Computed values

Q: What does r²SCAN ΔSCF on r²SCAN+rVV10 geometries give for a Mo atom (bonded to 4 N, and to 2 Mo of the surface) of intact adsorbed Mo(NtBu)2(NMe2)2 on bare (110)-oriented molybdenum surface (coverage 0.65 per nm²) (remark: its lab check passed, but had no case like this; at best metastable, as a reacted form is lower; less sure for a transition metal in a compound)?
A: The EB(Mo 3d5/2) (EF = 0, calibrated to one experimental line) is 228.27 eV, the molybdenum 3d5/2 core-electron binding energy shift (ΔCEBE) from the same level in the substrate is 0.37 eV, the initial-state contribution to the Mo 3d5/2 core-level shift relative to the substrate peak is 0.51 eV and the final-state (screening) contribution to the Mo 3d5/2 binding energy shift from the substrate line is -0.14 eV.